Calculated properties

Q: What does r2SCAN give for GaSb (space group F-43m) doped with Mg to 1.1×10²¹ cm⁻³ (6.25% substitution of Ga) (ordered neutral dopants, r2SCAN+rVV10 lattice parameters of the pristine host, spin-orbit coupling neglected) (remark: the same calculation in HSE06 missed its lab check)?
A: The calculated host band gap change from the same number of free holes alone (jellium countercharge, no dopant atoms) is 0.001 eV, the blue shift of the absorption edge of the undoped host at the same hole concentration in jellium is 0.710 eV, the hole optical mass in the jellium-doped pure host at equal carrier density is 0.350 mₑ and the unscreened free-carrier plasma energy of the dopant-free host under p-type jellium doping to the same carrier concentration is 2.08 eV.

Task: estimate the r²SCAN+rVV10 result for a gain peak (mostly the O-H stretch of OH bonded to Ga; the higher in wavenumber of 2 such) in the infrared difference spectrum (after less before, reacting groups only, field normal to the surface, 20 cm-1 line width) of the step O-H* + MoO2Cl2 → O-MoO2Cl* + HCl on OH/H-terminated GaAs(110) (one OH on each surface Ga, one H on each surface As) (computational cell 1.4 nm² in area) (remark: not checked against measurements; the product may have lower forms).
Answer: IR intensity increase ΔI per cell, as one line of the same peak height 12 km/mol

Task: estimate the HSE06 result for a tellurium atom occupying a phosphorus lattice site (Te_P) in In4AsP3 (P-43m) (ordered alloy, chemical potentials referenced to the elemental phases) (remark: not checked against measurements).
Answer: defect formation energy with EF halfway between the VBM and CBM -0.21 eV, favoured charge state with the Fermi energy at the middle of the band gap 1 e and formation energy in the +1 charge state with the Fermi level at the valence band maximum -0.79 eV

Task: estimate the G0W0@ωB97X-D3(BJ)//ωB97X-D3(BJ) result for gaseous TiCl3(OMe) (name: trichloro(methoxo)titanium) (remark: not checked against measurements).
Answer: binding energy of the occupied level numbered 7 from the HOMO, degenerate sets counted once 13.4 eV, binding energy of the occupied level numbered 8 from the HOMO, degenerate sets counted once 16.7 eV, binding energy of the occupied level numbered 9 from the HOMO, degenerate sets counted once 16.8 eV, binding energy of the occupied level numbered 10 from the HOMO, degenerate sets counted once 23.2 eV, binding energy of the occupied level numbered 11 from the HOMO, degenerate sets counted once 24.5 eV and binding energy of the occupied level numbered 12 from the HOMO, degenerate sets counted once 31.5 eV